{"compound": "gas-phase protolysis Rh(Me-amd)(CO)2 + PH3 → Rh(PH2)(CO)2 + HMe-amd", "system": "HMe-amd: N,N'-dimethylacetamidine, Me-amd: N,N'-dimethylacetamidinate", "method": "transition-state theory with Eckart tunneling on r2SCAN-D4//ωB97X-D3(BJ)", "remark": "the same calculation in ωB97M-V missed its lab check on rates", "common logarithm of the high-pressure limiting rate coefficient in cm³ molecule⁻¹ s⁻¹ at 100 °C": -19.4, "common logarithm of the high-pressure limiting rate coefficient in cm³ molecule⁻¹ s⁻¹ at 200 °C": -17.2, "common logarithm of the high-pressure limiting rate coefficient in cm³ molecule⁻¹ s⁻¹ at 300 °C": -16.5, "common logarithm of the high-pressure limiting rate coefficient in cm³ molecule⁻¹ s⁻¹ at 400 °C": -16.1}
{"compound": "gas-phase reaction B(CH3)3 + HBr → BBr(CH3)2 + CH4", "method": "transition-state theory with Eckart tunneling on PW6B95-D3(BJ)//ωB97X-D3(BJ)", "remark": "the same calculation in ωB97M-V missed its lab check on rates", "common logarithm of the high-pressure limiting rate coefficient in cm³ molecule⁻¹ s⁻¹ at 100 °C": -23.0, "common logarithm of the high-pressure limiting rate coefficient in cm³ molecule⁻¹ s⁻¹ at 200 °C": -20.9, "common logarithm of the high-pressure limiting rate coefficient in cm³ molecule⁻¹ s⁻¹ at 300 °C": -19.5, "common logarithm of the high-pressure limiting rate coefficient in cm³ molecule⁻¹ s⁻¹ at 400 °C": -18.5}
{"compound": "gas-phase reaction TaBr3Cl2 + HCl → TaBr2Cl3 + HBr", "method": "transition-state theory with Eckart tunneling on ωB97M-V//ωB97X-D3(BJ)", "remark": "this method missed its lab check on rates", "common logarithm of the high-pressure limiting rate coefficient in cm³ molecule⁻¹ s⁻¹ at 100 °C": -16.1, "common logarithm of the high-pressure limiting rate coefficient in cm³ molecule⁻¹ s⁻¹ at 200 °C": -15.5, "common logarithm of the high-pressure limiting rate coefficient in cm³ molecule⁻¹ s⁻¹ at 300 °C": -15.0, "common logarithm of the high-pressure limiting rate coefficient in cm³ molecule⁻¹ s⁻¹ at 400 °C": -14.6}
{"compound": "gas-phase reaction MoO2I2 + H2O2 → MoO2(OOH)I + HI", "method": "transition-state theory with Eckart tunneling on PW6B95-D3(BJ)//ωB97X-D3(BJ)", "remark": "the same calculation in ωB97M-V missed its lab check on rates", "common logarithm of the high-pressure limiting rate coefficient in cm³ molecule⁻¹ s⁻¹ at 100 °C": -21.6, "common logarithm of the high-pressure limiting rate coefficient in cm³ molecule⁻¹ s⁻¹ at 200 °C": -20.2, "common logarithm of the high-pressure limiting rate coefficient in cm³ molecule⁻¹ s⁻¹ at 300 °C": -19.2, "common logarithm of the high-pressure limiting rate coefficient in cm³ molecule⁻¹ s⁻¹ at 400 °C": -18.5}
{"compound": "gas-phase oxidative addition Rh(EtCp)(CO) + CH4 → RhH(EtCp)(CH3)(CO)", "method": "transition-state theory with Eckart tunneling on PBE0-D3(BJ)//ωB97X-D3(BJ)", "remark": "the same calculation in ωB97M-V missed its lab check on rates; overstated, as the saddle lies below the reactants; may be far slower at low pressure", "common logarithm of the high-pressure limiting rate coefficient in cm³ molecule⁻¹ s⁻¹ at 100 °C": -9.6, "common logarithm of the high-pressure limiting rate coefficient in cm³ molecule⁻¹ s⁻¹ at 200 °C": -10.2, "common logarithm of the high-pressure limiting rate coefficient in cm³ molecule⁻¹ s⁻¹ at 300 °C": -10.7, "common logarithm of the high-pressure limiting rate coefficient in cm³ molecule⁻¹ s⁻¹ at 400 °C": -11.0}
{"compound": "the gas-phase ligand exchange Sn(CH3)4 + SiH3N(CH3)2 → Sn(N(CH3)2)(CH3)3 + SiH3CH3", "method": "transition-state theory with Eckart tunneling on ωB97M-V//ωB97X-D3(BJ)", "remark": "not checked against measurements", "common logarithm of the high-pressure limiting rate coefficient in cm³ molecule⁻¹ s⁻¹ at 100 °C": -39.3, "common logarithm of the high-pressure limiting rate coefficient in cm³ molecule⁻¹ s⁻¹ at 200 °C": -34.4, "common logarithm of the high-pressure limiting rate coefficient in cm³ molecule⁻¹ s⁻¹ at 300 °C": -31.1, "common logarithm of the high-pressure limiting rate coefficient in cm³ molecule⁻¹ s⁻¹ at 400 °C": -28.8}
{"compound": "gas-phase protolysis Rh(CH2CHCHCH2)Cp + CH3SH → Rh(CH2CHCHCH2)(CH3S) + CpH", "method": "transition-state theory with Eckart tunneling on ωB97M-V//ωB97X-D3(BJ)", "remark": "this method missed its lab check on rates; part of the path wasn't followed, so the barrier may be higher", "common logarithm of the high-pressure limiting rate coefficient in cm³ molecule⁻¹ s⁻¹ at 100 °C": -29.3, "common logarithm of the high-pressure limiting rate coefficient in cm³ molecule⁻¹ s⁻¹ at 200 °C": -26.2, "common logarithm of the high-pressure limiting rate coefficient in cm³ molecule⁻¹ s⁻¹ at 300 °C": -24.1, "common logarithm of the high-pressure limiting rate coefficient in cm³ molecule⁻¹ s⁻¹ at 400 °C": -22.7}
{"compound": "vapor-phase oxidative addition (OA) step Co(CH2CHCH2)(CO)2 + HI → CoH(CH2CHCH2)I(CO)2", "method": "transition-state theory with Eckart tunneling on ωB97M-V//ωB97X-D3(BJ)", "remark": "this method missed its lab check on rates; overstated, as the saddle lies below the reactants; may be far slower at low pressure", "common logarithm of the high-pressure limiting rate coefficient in cm³ molecule⁻¹ s⁻¹ at 100 °C": -13.4, "common logarithm of the high-pressure limiting rate coefficient in cm³ molecule⁻¹ s⁻¹ at 200 °C": -13.5, "common logarithm of the high-pressure limiting rate coefficient in cm³ molecule⁻¹ s⁻¹ at 300 °C": -13.5, "common logarithm of the high-pressure limiting rate coefficient in cm³ molecule⁻¹ s⁻¹ at 400 °C": -13.5}
{"compound": "gas-phase reaction SiH2IOCH3 + CH3OH → SiH2(OCH3)2 + HI", "method": "transition-state theory with Eckart tunneling on ωB97M-V//ωB97X-D3(BJ)", "remark": "this method missed its lab check on rates", "common logarithm of the high-pressure limiting rate coefficient in cm³ molecule⁻¹ s⁻¹ at 100 °C": -20.4, "common logarithm of the high-pressure limiting rate coefficient in cm³ molecule⁻¹ s⁻¹ at 200 °C": -19.3, "common logarithm of the high-pressure limiting rate coefficient in cm³ molecule⁻¹ s⁻¹ at 300 °C": -18.5, "common logarithm of the high-pressure limiting rate coefficient in cm³ molecule⁻¹ s⁻¹ at 400 °C": -17.9}
{"compound": "the gas-phase protolysis ScCp2Cl + HI → ScCpClI + CpH", "method": "transition-state theory with Eckart tunneling on r2SCAN-D4//ωB97X-D3(BJ)", "remark": "the same calculation in ωB97M-V missed its lab check on rates", "common logarithm of the high-pressure limiting rate coefficient in cm³ molecule⁻¹ s⁻¹ at 100 °C": -13.2, "common logarithm of the high-pressure limiting rate coefficient in cm³ molecule⁻¹ s⁻¹ at 200 °C": -13.4, "common logarithm of the high-pressure limiting rate coefficient in cm³ molecule⁻¹ s⁻¹ at 300 °C": -13.5, "common logarithm of the high-pressure limiting rate coefficient in cm³ molecule⁻¹ s⁻¹ at 400 °C": -13.6}
{"compound": "gas-phase reaction WH(O)F3 + H2 → WH2(O)F2 + HF", "method": "transition-state theory with Eckart tunneling on r2SCAN-D4//ωB97X-D3(BJ) (ωB97X-V for some structures)", "remark": "the same calculation in ωB97M-V missed its lab check on rates", "common logarithm of the high-pressure limiting rate coefficient in cm³ molecule⁻¹ s⁻¹ at 100 °C": -32.8, "common logarithm of the high-pressure limiting rate coefficient in cm³ molecule⁻¹ s⁻¹ at 200 °C": -28.5, "common logarithm of the high-pressure limiting rate coefficient in cm³ molecule⁻¹ s⁻¹ at 300 °C": -25.6, "common logarithm of the high-pressure limiting rate coefficient in cm³ molecule⁻¹ s⁻¹ at 400 °C": -23.6}
{"compound": "gas-phase reaction SiCl3NH2 + NH3 → SiCl2(NH2)2 + HCl", "method": "transition-state theory with Eckart tunneling on PBE0-D3(BJ)//ωB97X-D3(BJ)", "remark": "the same calculation in ωB97M-V missed its lab check on rates", "common logarithm of the high-pressure limiting rate coefficient in cm³ molecule⁻¹ s⁻¹ at 100 °C": -18.3, "common logarithm of the high-pressure limiting rate coefficient in cm³ molecule⁻¹ s⁻¹ at 200 °C": -17.5, "common logarithm of the high-pressure limiting rate coefficient in cm³ molecule⁻¹ s⁻¹ at 300 °C": -16.9, "common logarithm of the high-pressure limiting rate coefficient in cm³ molecule⁻¹ s⁻¹ at 400 °C": -16.4}
{"compound": "exchange reaction W(CH3)3F3(g) + Al(CH3)3(g) → W(CH3)4F2(g) + Al(CH3)2F(g)", "method": "transition-state theory with Eckart tunneling on r2SCAN-D4//ωB97X-D3(BJ)", "remark": "not checked against measurements; overstated, as the saddle lies below the reactants", "common logarithm of the high-pressure limiting rate coefficient in cm³ molecule⁻¹ s⁻¹ at 100 °C": -10.0, "common logarithm of the high-pressure limiting rate coefficient in cm³ molecule⁻¹ s⁻¹ at 200 °C": -11.2, "common logarithm of the high-pressure limiting rate coefficient in cm³ molecule⁻¹ s⁻¹ at 300 °C": -12.0, "common logarithm of the high-pressure limiting rate coefficient in cm³ molecule⁻¹ s⁻¹ at 400 °C": -12.6}
{"compound": "exchange reaction MoOF4(g) + Al(C2H5)3(g) → MoO(C2H5)F3(g) + Al(C2H5)2F(g)", "method": "transition-state theory with Eckart tunneling on PW6B95-D3(BJ)//ωB97X-D3(BJ)", "remark": "not checked against measurements; overstated, as the saddle lies below the reactants", "common logarithm of the high-pressure limiting rate coefficient in cm³ molecule⁻¹ s⁻¹ at 100 °C": -9.6, "common logarithm of the high-pressure limiting rate coefficient in cm³ molecule⁻¹ s⁻¹ at 200 °C": -9.6, "common logarithm of the high-pressure limiting rate coefficient in cm³ molecule⁻¹ s⁻¹ at 300 °C": -9.8, "common logarithm of the high-pressure limiting rate coefficient in cm³ molecule⁻¹ s⁻¹ at 400 °C": -10.3}
{"compound": "exchange reaction WH2Br3(g) + AlH3(g) → WH3Br2(g) + AlH2Br(g)", "method": "transition-state theory with Eckart tunneling on ωB97M-V//ωB97X-D3(BJ)", "remark": "not checked against measurements; in ωB97M-V at 300 °C it's limited by collisions, so only an upper bound; overstated, as the saddle lies below the reactants; the pair may be trapped as a complex; strong spin-orbit coupling is left out", "common logarithm of the high-pressure limiting rate coefficient in cm³ molecule⁻¹ s⁻¹ at 100 °C": -9.4, "common logarithm of the high-pressure limiting rate coefficient in cm³ molecule⁻¹ s⁻¹ at 200 °C": -9.3, "common logarithm of the high-pressure limiting rate coefficient in cm³ molecule⁻¹ s⁻¹ at 300 °C": -9.3, "common logarithm of the high-pressure limiting rate coefficient in cm³ molecule⁻¹ s⁻¹ at 400 °C": -9.3}
{"compound": "gas-phase abstraction reaction of Sn(CH3)4 with CH3 to give Sn(CH2)(CH3)3 and CH4", "method": "transition-state theory with Eckart tunneling on r2SCAN-D4//ωB97X-D3(BJ)", "common logarithm of the high-pressure limiting rate coefficient in cm³ molecule⁻¹ s⁻¹ at 100 °C": -16.5, "common logarithm of the high-pressure limiting rate coefficient in cm³ molecule⁻¹ s⁻¹ at 200 °C": -15.6, "common logarithm of the high-pressure limiting rate coefficient in cm³ molecule⁻¹ s⁻¹ at 300 °C": -15.0, "common logarithm of the high-pressure limiting rate coefficient in cm³ molecule⁻¹ s⁻¹ at 400 °C": -14.5}
{"compound": "gas-phase abstraction Ru(cod)(CO)3 + Cl → Ru(cyclo[CH2CH2CHCHCH2CHCHCH])(CO)3 + HCl", "system": "cod: 1,5-cyclooctadiene", "method": "transition-state theory with Eckart tunneling on PBE0-D3(BJ)//ωB97X-D3(BJ)", "remark": "not checked against measurements; in ωB97M-V at 300 °C it's limited by collisions, so only an upper bound; overstated, as the saddle lies below the reactants", "common logarithm of the high-pressure limiting rate coefficient in cm³ molecule⁻¹ s⁻¹ at 100 °C": -9.4, "common logarithm of the high-pressure limiting rate coefficient in cm³ molecule⁻¹ s⁻¹ at 200 °C": -9.4, "common logarithm of the high-pressure limiting rate coefficient in cm³ molecule⁻¹ s⁻¹ at 300 °C": -9.3, "common logarithm of the high-pressure limiting rate coefficient in cm³ molecule⁻¹ s⁻¹ at 400 °C": -9.3}
{"compound": "gas-phase ligand exchange MoH2(EtCp)2 + Zn(C2H5)2 → MoH(C2H5)(EtCp)2 + ZnH(C2H5)", "method": "transition-state theory with Eckart tunneling on PBE0-D3(BJ)//ωB97X-D3(BJ)", "remark": "not checked against measurements", "common logarithm of the high-pressure limiting rate coefficient in cm³ molecule⁻¹ s⁻¹ at 100 °C": -42.1, "common logarithm of the high-pressure limiting rate coefficient in cm³ molecule⁻¹ s⁻¹ at 200 °C": -36.7, "common logarithm of the high-pressure limiting rate coefficient in cm³ molecule⁻¹ s⁻¹ at 300 °C": -33.1, "common logarithm of the high-pressure limiting rate coefficient in cm³ molecule⁻¹ s⁻¹ at 400 °C": -30.6}
{"compound": "gas-phase oxidative addition Ir(Me-amd)(CO) + H2 → IrH2(Me-amd)(CO)", "system": "Me-amd: N,N'-dimethylacetamidinate", "method": "transition-state theory with Eckart tunneling on PBE0-D3(BJ)//ωB97X-D3(BJ)", "remark": "the same calculation in ωB97M-V missed its lab check on rates; in ωB97M-V at 300 °C it's limited by collisions, so only an upper bound; a lower saddle may exist; overstated, as the saddle lies below the reactants; may be far slower at low pressure", "common logarithm of the high-pressure limiting rate coefficient in cm³ molecule⁻¹ s⁻¹ at 100 °C": -8.8, "common logarithm of the high-pressure limiting rate coefficient in cm³ molecule⁻¹ s⁻¹ at 200 °C": -8.8, "common logarithm of the high-pressure limiting rate coefficient in cm³ molecule⁻¹ s⁻¹ at 300 °C": -8.7, "common logarithm of the high-pressure limiting rate coefficient in cm³ molecule⁻¹ s⁻¹ at 400 °C": -8.7}
{"compound": "gas-phase protolysis Ni(EtCp)2 + CH3OH → Ni(CH3O)(EtCp) + EtCpH", "system": "EtCpH: 1-ethylcyclopentadiene", "method": "transition-state theory with Eckart tunneling on PW6B95-D3(BJ)//ωB97X-D3(BJ)", "remark": "the same calculation in ωB97M-V missed its lab check on rates", "common logarithm of the high-pressure limiting rate coefficient in cm³ molecule⁻¹ s⁻¹ at 100 °C": -28.0, "common logarithm of the high-pressure limiting rate coefficient in cm³ molecule⁻¹ s⁻¹ at 200 °C": -25.2, "common logarithm of the high-pressure limiting rate coefficient in cm³ molecule⁻¹ s⁻¹ at 300 °C": -23.4, "common logarithm of the high-pressure limiting rate coefficient in cm³ molecule⁻¹ s⁻¹ at 400 °C": -22.1}
{"compound": "gas-phase abstraction by CH3 from Ir(EtCp)(CO)2, giving Ir(cyclo[C(CH2CH2)CHCHCHCH])(CO)2 and CH4", "method": "transition-state theory with Eckart tunneling on PW6B95-D3(BJ)//ωB97X-D3(BJ)", "remark": "not checked against measurements", "common logarithm of the high-pressure limiting rate coefficient in cm³ molecule⁻¹ s⁻¹ at 100 °C": -18.9, "common logarithm of the high-pressure limiting rate coefficient in cm³ molecule⁻¹ s⁻¹ at 200 °C": -18.0, "common logarithm of the high-pressure limiting rate coefficient in cm³ molecule⁻¹ s⁻¹ at 300 °C": -17.3, "common logarithm of the high-pressure limiting rate coefficient in cm³ molecule⁻¹ s⁻¹ at 400 °C": -16.7}
{"compound": "the gas-phase ligand exchange Mo(CH2CHCH2)Cp(CO)2 + SiCl4 → MoCpCl(CO)2 + SiCl3CH2CHCH2", "method": "transition-state theory with Eckart tunneling on PW6B95-D3(BJ)//ωB97X-D3(BJ)", "remark": "not checked against measurements; part of the path wasn't followed, so the barrier may be higher", "common logarithm of the high-pressure limiting rate coefficient in cm³ molecule⁻¹ s⁻¹ at 100 °C": -38.6, "common logarithm of the high-pressure limiting rate coefficient in cm³ molecule⁻¹ s⁻¹ at 200 °C": -33.7, "common logarithm of the high-pressure limiting rate coefficient in cm³ molecule⁻¹ s⁻¹ at 300 °C": -30.5, "common logarithm of the high-pressure limiting rate coefficient in cm³ molecule⁻¹ s⁻¹ at 400 °C": -28.3}
{"compound": "the gas-phase oxidative addition Pt(CH2CHCH2)2 + CH4 → PtH(CH2CHCH2)2(CH3)", "method": "transition-state theory with Eckart tunneling on PBE0-D3(BJ)//ωB97X-D3(BJ)", "remark": "the same calculation in ωB97M-V missed its lab check on rates; may be far slower at low pressure", "common logarithm of the high-pressure limiting rate coefficient in cm³ molecule⁻¹ s⁻¹ at 100 °C": -37.4, "common logarithm of the high-pressure limiting rate coefficient in cm³ molecule⁻¹ s⁻¹ at 200 °C": -32.1, "common logarithm of the high-pressure limiting rate coefficient in cm³ molecule⁻¹ s⁻¹ at 300 °C": -28.6, "common logarithm of the high-pressure limiting rate coefficient in cm³ molecule⁻¹ s⁻¹ at 400 °C": -26.2}
{"compound": "vapor-phase conversion of WBr5 to W((CH3)3CNH)Br4 by protonolysis with (CH3)3CNH2 (byproduct HBr)", "method": "transition-state theory with Eckart tunneling on PW6B95-D3(BJ)//ωB97X-D3(BJ)", "remark": "the same calculation in ωB97M-V missed its lab check on rates; strong spin-orbit coupling is left out", "common logarithm of the high-pressure limiting rate coefficient in cm³ molecule⁻¹ s⁻¹ at 100 °C": -19.1, "common logarithm of the high-pressure limiting rate coefficient in cm³ molecule⁻¹ s⁻¹ at 200 °C": -18.5, "common logarithm of the high-pressure limiting rate coefficient in cm³ molecule⁻¹ s⁻¹ at 300 °C": -18.0, "common logarithm of the high-pressure limiting rate coefficient in cm³ molecule⁻¹ s⁻¹ at 400 °C": -17.6}